GGA-PBE predicts that a sheet of GaSe has a length of lattice vector a of 3.814 angstrom, a mean distance to the closest neighbouring atom of 2.483 angstrom and a thickness d from the bottommost to the topmost atom of 4.820 angstrom.

SevenNet-0 (machine-learned potential) predicts that MgCuPCl (Pmm2) has a mean atomic volume of 21.1 Å³ per atom.

r2SCAN meta-GGA gives AuAg2Bi2 (Cmce) (+1.2% biaxial strain in the (100) plane) a length of lattice vector a of 10.66 angstrom, a cell parameter along the b axis of 8.858 angstrom, a c-axis lattice parameter of 5.027 angstrom, a ρ_calc of 11.63 g cm⁻³, a mean distance to the closest neighbouring atom of 2.927 angstrom and a shortest Ag–X distance (X in the first shell) of 2.872 angstrom.

WC gives HfZr2N3 (P-3m1) (-1.2% uniaxial strain along [11-20]) a calculated electronic band gap of 0.00 eV.

optB88-vdW predicts that CoCuGeSi (Pmc21) has a calculated electronic band gap of 0.00 eV.

r2SCAN meta-GGA gives a sheet of InSe a VBM depth below vacuum of 6.24 eV.

EAM (force field) gives Al2AgCu (P-6m2) (remark: doubtful: it relaxed to a cell whose proportions differ from the given one's by over 8%) a mean atomic volume of 15.6 Å³ per atom.

PET-OMat-S (machine-learned potential) predicts that NaAs (P212121) (at 3 GPa) has a mean atomic volume of 22.5 Å³ per atom.

GFN1-xTB (tight binding) gives Ga4PAs3 (Amm2) (remark: without LO-TO splitting) a top zone-centre optical mode of 293 cm-1.

GGA-PBE predicts that β-Si3N4 (-0.8% biaxial strain in the (0001) plane) has a calculated electronic band gap of 4.04 eV. Experiment gives unstrained Si3N4 (amorphous) a band gap of 5.0 eV (298 K).

GGA-PBEsol gives C15 NaAu2 (-1% biaxial strain in the (001) plane) (remark: doubtful: it includes the strain energy of another functional's geometry) an energy relative to the unstrained structure of -2.992 meV/atom.

rigid-ion Morse (force field) predicts that TiSi2O6 (C222) has a mean atomic volume of 15.5 Å³ per atom.